Crystal, Space group, Method, Lowest ω_opt(Γ) (< 0 if imaginary) [cm⁻¹]
Nb-Ni-Al compound NbNiAl2, "I-4m2, tetragonal", DFT-PBEsol, 130.9
MgGeN2, "P3m1, trigonal", DFT-PBEsol, 153.0
Al2CTe, "R3m, rhombohedral", DFT-PBEsol, 107.5
CaSiGe, "R3m, rhombohedral", PET-OMat-S (machine-learned potential), 140.8
Hf3CN2, "Immm, orthorhombic", PET-MAD-S 1.6 (machine-learned potential), 120.7
NbSi3C4, R3m, DFT-PBEsol, 40.14
Sb2STe2, "R3m, rhombohedral", PBE+D3(BJ), 51.94
Pd-Au-Sn compound PdAuSn8, "C222, orthorhombic", PET-OMat-S (machine-learned potential), 34.52